{"compound": "Zr3C2S", "space_group": "P63/mmc", "method": "r²SCAN", "atomic volume [Å^3/atom]": 14.7}